| Crystal | Space group | Case | Theory | Result |
|---|---|---|---|---|
| discandium trisulfide(20$\bar{1}$) surface | C2/m | - | r2SCAN meta-GGA | surface energy 0.45 J m-2 |
| Li2Zn4O5 | I-4 | - | r2SCAN meta-GGA | rigidity modulus 50 GPa; elastic modulus 131 GPa |
| Sc$_{3}$B$_{3}$N | Cmcm | - | DFT (PBEsol) | formation energy per atom -1.13 eV/atom |
| Sr2AuTe | Cmcm | (111) surface | r²SCAN+rVV10 | work function 2.69 eV |
| NaSr$_{3}$Ta$_{4}$O$_{12}$(211) surface | Im$\bar{3}$ | - | r2SCAN meta-GGA | surface energy 1.35 J m-2 |
| Ti$_{3}$Ru$_{2}$OsP$_{3}$ | Amm2 | spin-orbit: if heavy | Eliashberg theory (on r²SCAN's linear response, with PBEsol's spin-orbit correction) | superconducting T$_{c}$ within the isotropic approximation to Eliashberg theory 17.9 K; anisotropic Eliashberg Tc with the r2SCAN functional (incl. SOC correction, if any) 17.4 K; λ$_{e}$-ph 1.56; ω$_{log}$ (r2SCAN, with any SOC correction) 13.3 meV; γ (r2SCAN, with SOC correction if any) 46.83 mJ/(mol K²); clean-limit λ$_{L}$ (r2SCAN, SOC-corrected where applicable) 124 nm |
| TaFe6Ge6 | P6/mmm | - | r2SCAN meta-GGA | formation energy per atom -0.07 eV/atom |
| Li$_{2}$GaB$_{2}$ | R$\bar{3}$m | - | r²SCAN+rVV10 | density 2.87 g/cm3; E$_{coh}$ 3.93 eV/atom; N(E$_{F}$) 0.221 per eV per atom |
| In$_{7}$SnO$_{12}$ | R$\bar{3}$ | - | r2SCAN meta-GGA | minimum over directions of the r2SCAN phonon-limited resistivity ρ at 300 K 10.79 μΩ-cm; r2SCAN electrical resistivity anisotropy ratio (max/min) 1.05; phonon-limited electrical resistivity at 77 K from the Ziman formula 0.30 μΩ-cm; r2SCAN relative temperature coefficient of the electron-phonon resistivity, d(ln ρ)/dT, at 300 K 0.543 % per K; Drude mean free time of electrons at 300 K from the r2SCAN functional 50.3 fs; ħω_p (r²SCAN) 2.95 eV |
| Na2BaTe | I4/mmm | - | r²SCAN+rVV10 | rigidity modulus 8 GPa; elastic modulus 21 GPa |
| LiMg$_{11}$HgAu$_{5}$Al$_{6}$O$_{24}$ | P$\bar{1}$ | - | r²SCAN with independent particles and HSE06's gap, at long wavelengths | zero-frequency birefringence at the independent-particle level 0.259; static refractive index in the independent-particle approximation 2.23 |
| NaBaTa$_{2}$O$_{5}$N | P4mm | - | r2SCAN meta-GGA | net spin moment 0.00 Bohr magnetons per atom |
| Lu$_{2}$Ir$_{5}$InB$_{2}$ | Cmmm | - | r2SCAN meta-GGA | density 16.18 g/cm3; E$_{compound}$ − E$_{competing}$ phases 200 meV atom⁻¹; E$_{coh}$ 6.51 eV/atom; N(E$_{F}$) 0.17 per eV per atom |
| NaMgBi | P4/nmm | temperature: 300 | r²SCAN+rVV10 | lattice thermal conductivity along [001] at 300 K obtained by solving the BTE with r2SCAN force constants 1.82 W m-1 K-1 |
| CoPdAl$_{2}$ | Fm$\bar{3}$m | - | a learned potential, at 300 K with vibrations, on a structure that the potential relaxed and DFT didn't | volume at 300 K from a machine-learned potential including vibrational effects 13.03 Å³ per atom |
| Mg2(NO3)(OH)3 | P21 | - | r²SCAN+rVV10 | formation energy per atom -1.58 eV/atom |